{"formula": "YTiNbMo2O12", "sg": "No. 8", "xc": "r2SCAN+rVV10", "cell volume per atom [Å^3/atom]": 13.2}
{"formula": "Zn3InAlN4", "sg": "No. 186", "xc": "r2SCAN", "cell volume per atom [Å^3/atom]": 12.3}
{"formula": "ThMnAl", "sg": "No. 74", "xc": "r2SCAN", "cell volume per atom [Å^3/atom]": 20.9}
{"formula": "LuFe2Ge2", "sg": "I4/mmm", "xc": "r2SCAN", "cell volume per atom [Å^3/atom]": 16.1}